4H-SiC (P63mc), Ti on Si's site next to interstitial O, in its lowest form at each charge / HSE06 hybrid DFT (remark: a charge isn't stable at this strain; not checked against measurements) / ΔE_form (-2% biaxial strain, (001) plane, q = +1, E_F at VBM) 1142 meV
CuAu-I ordered In0.5Ga0.5As, Pd at the Ga position, ordered alloy, lowest-energy configuration for each charge state / HSE06 hybrid DFT (remark: the spin is unsure; a charge isn't stable at this strain; not checked against measurements) / ΔE_form (-2% biaxial strain, (001) plane, q = +1, E_F at VBM) 176 meV / ΔE_form (+2% biaxial strain, (001) plane, q = +1, E_F at VBM) -143 meV / E_form(ε = -1%) − E_form(ε = 0), uniaxial σ ∥ [100] in tetragonal indexing, q = +1, E_F = E_V, lowest-energy orientation 13 meV
rhombohedral perovskite lanthanum aluminate, vanadium at the Al position, ground-state configuration in each charge state / HSE06 hybrid DFT (remark: rough, as the host's stress is far from linear; the supercell may bias an open shell's anisotropy; it may have changed its form; not checked against measurements) / ΔE_form (-2% biaxial strain, (001) plane, q = +1, E_F at VBM) 156 meV
m-zirconia, F at the O position next to Sr at the Zr position, ground-state configuration in each charge state / HSE06 hybrid DFT (remark: it may have changed its form; not checked against measurements) / ΔE_form (-2% biaxial strain, (001) plane, q = -1, E_F at VBM) 460 meV